Formula & Case & Method & Remark & Result \\
\hline
non-crystalline In–Ga–Zn oxide with [In]:[Ga]:[Zn] = 1:1:2 & O atom (bonded to 1 In and 2 Zn; 3.94 Å from the defect) at interstitial H (charge +1; as a hydroxyl; nearest metals Ga at 2.4 Å, Ga at 2.6 Å, In at 2.8 Å, Zn at 3.1 Å and In at 3.3 Å) & HSE06 on r2SCAN geometries & such values missed their lab check; a learned potential made the glass & oxygen-17 quadrupolar coupling C_Q 4.02 MHz \\
InGaZnO4 (amorphous, quench rate = 3 K/ps) & O atom (bonded to 1 In and 3 Zn; 3.22 Å from the defect) at interstitial H (charge -1; as H on metal; nearest metals Zn at 1.8 Å, In at 2.0 Å, Zn at 2.1 Å, Ga at 3.1 Å and Ga at 3.4 Å) & r²SCAN & such values missed their lab check; a learned potential made the glass; usually not the lowest form at this charge; includes a lasting rearrangement of the glass & oxygen-17 quadrupolar coupling C_Q -0.97 MHz; η (EFG) 0.78 \\
non-crystalline In–Ga–Zn oxide with [In]:[Ga]:[Zn] = 1:3:6 & O atom (bonded to 1 In, 1 Ga and 2 Zn at 1.85 to 2.63 Å), non-defective cell, melt-quench realization 2 & r2SCAN with semicore states & such values missed their lab check; a learned potential made the glass & oxygen-17 quadrupolar coupling C_Q 2.86 MHz \\
non-crystalline In–Ga–Zn oxide with [In]:[Ga]:[Zn] = 3:1:2 & O atom (bonded to 3 In and 1 Zn at 2.04 to 2.19 Å), non-defective cell, melt-quench realization 7 & HSE06 on r2SCAN geometries & such values missed their lab check; a learned potential made the glass & oxygen-17 quadrupolar coupling C_Q -1.69 MHz \\
a-InZnO (In:Zn = 1:1) & O atom (bonded to 2 In and 2 Zn; 3.08 Å from the defect) at an O vacancy (charge 0; the missing O was bonded to 2 In and 1 Zn; nearest metals In at 1.7 Å, Zn at 1.7 Å, In at 1.8 Å, Zn at 3.4 Å and Zn at 3.5 Å) & LAK on r2SCAN geometries & such values missed their lab check; a learned potential made the glass & oxygen-17 quadrupolar coupling C_Q -2.41 MHz \\
a-In2O3 & O atom (bonded to 3 In; 3.13 Å from the defect) at interstitial H (charge -1; as a hydroxyl; nearest metals In at 2.6 Å, In at 2.7 Å, In at 2.8 Å, In at 2.9 Å and In at 3.0 Å) & r²SCAN & such values missed their lab check; a learned potential made the glass; metals trap two of the electrons, and in HSE06 such forms are almost never as stable as charge +1; includes a lasting rearrangement of the glass & oxygen-17 quadrupolar coupling C_Q 3.97 MHz; η (EFG) 0.28 \\
amorphous In-Ga-Zn oxide (In:Ga:Zn = 2:2:1) & O atom (bonded to 1 In and 2 Zn; 2.79 Å from the defect) at interstitial H (charge -1; as H on metal; nearest metals In at 1.9 Å, In at 2.0 Å, Zn at 2.5 Å, Ga at 2.7 Å and Zn at 3.1 Å) & LAK on r2SCAN geometries & such values missed their lab check; a learned potential made the glass; usually not the lowest form at this charge; includes a lasting rearrangement of the glass & oxygen-17 quadrupolar coupling C_Q 5.10 MHz \\
a-InGaO (In:Ga = 1:1) & O atom (bonded to 3 In and 1 Ga at 1.84 to 2.30 Å), non-defective cell, melt-quench realization 1 & LAK on r2SCAN geometries & such values missed their lab check; a learned potential made the glass & oxygen-17 quadrupolar coupling C_Q -2.88 MHz \\
a-GaZnO (Ga:Zn = 1:5) & O atom (bonded to 4 Zn; 2.79 Å from the defect) at an O vacancy holding two H (charge 0; as two H on metals; the missing O was bonded to 2 Ga and 1 Zn; nearest metals Ga at 1.7 Å, Zn at 1.9 Å, Ga at 2.9 Å, Zn at 3.4 Å and Zn at 3.6 Å) & r²SCAN & such values missed their lab check; a learned potential made the glass; includes a lasting rearrangement of the glass & oxygen-17 quadrupolar coupling C_Q -1.51 MHz; η (EFG) 0.59 \\
a-InGaO (In:Ga = 3:1) & O atom (bonded to 3 In; to 4 In without the defect; 3.06 Å from the defect) at an O vacancy holding one H (charge -1; as H on metal; the missing O was bonded to 2 In and 1 Ga; nearest metals In at 2.0 Å, In at 2.0 Å, In at 3.4 Å, In at 3.4 Å and In at 3.5 Å) & r²SCAN & such values missed their lab check; a learned potential made the glass; metals trap two of the electrons, and in HSE06 such forms are almost never as stable as charge +1 & oxygen-17 quadrupolar coupling C_Q 4.46 MHz; η (EFG) 0.25 \\
non-crystalline In–Ga–Zn oxide with [In]:[Ga]:[Zn] = 1:3:2 & O atom (bonded to 1 In, 1 Ga and 1 Zn; 1.63 Å from the defect) at interstitial H (charge -1; as a hydroxyl; nearest metals Ga at 2.4 Å, Ga at 2.5 Å, Zn at 2.6 Å, Zn at 2.7 Å and In at 2.8 Å) & LAK on r2SCAN geometries & such values missed their lab check; a learned potential made the glass; metals trap two of the electrons, and in HSE06 such forms are almost never as stable as charge +1 & oxygen-17 quadrupolar coupling C_Q -4.38 MHz \\
non-crystalline In–Ga–Zn oxide with [In]:[Ga]:[Zn] = 10:1:1 & O atom (bonded to 3 In and 1 Zn at 2.09 to 2.21 Å), non-defective cell, melt-quench realization 1 & r2SCAN with semicore states & such values missed their lab check; a learned potential made the glass & oxygen-17 quadrupolar coupling C_Q 2.16 MHz \\
non-crystalline In–Ga–Zn oxide with [In]:[Ga]:[Zn] = 1:2:1 & O atom (bonded to 3 Ga; 3.34 Å from the defect) at an O vacancy (charge 0; the missing O was bonded to 1 In, 2 Ga and 1 Zn; nearest metals Ga at 1.6 Å, In at 1.7 Å, Ga at 2.5 Å, Zn at 2.6 Å and In at 3.8 Å) & r²SCAN & such values missed their lab check; a learned potential made the glass & oxygen-17 quadrupolar coupling C_Q 5.37 MHz; η (EFG) 0.82 \\
a-GaZnO (Ga:Zn = 1:2) & O atom (bonded to 1 Ga and 2 Zn; 3.09 Å from the defect) at interstitial H (charge -1; as H on metal; nearest metals Zn at 1.6 Å, Zn at 1.6 Å, Zn at 2.6 Å, Zn at 2.8 Å and Zn at 3.5 Å) & HSE06 on r2SCAN geometries & such values missed their lab check; a learned potential made the glass; usually not the lowest form at this charge; includes a lasting rearrangement of the glass & oxygen-17 quadrupolar coupling C_Q 4.84 MHz \\
a-InZnO (In:Zn = 1:2) & O atom (bonded to 1 In and 3 Zn; to 2 In and 2 Zn without the defect; 1.89 Å from the defect) at an O vacancy holding one H (charge -1; as H on metal; the missing O was bonded to 2 In and 2 Zn; nearest metals Zn at 1.9 Å, Zn at 2.0 Å, In at 2.2 Å, In at 2.4 Å and Zn at 3.3 Å) & HSE06 on r2SCAN geometries & such values missed their lab check; a learned potential made the glass; it may ionize in a larger cell; metals trap two of the electrons, and in HSE06 such forms are almost never as stable as charge +1; the sign means little, as η is near 1 & oxygen-17 quadrupolar coupling C_Q 3.55 MHz \\
a-InGaO (In:Ga = 2:1) & O atom (bonded to 2 In and 1 Ga; 3.15 Å from the defect) at interstitial H (charge -1; as H on metal; nearest metals In at 1.9 Å, In at 1.9 Å, In at 2.8 Å, In at 3.0 Å and In at 3.3 Å) & r²SCAN & such values missed their lab check; a learned potential made the glass; usually not the lowest form at this charge; includes a lasting rearrangement of the glass & oxygen-17 quadrupolar coupling C_Q 5.12 MHz; η (EFG) 0.77 \\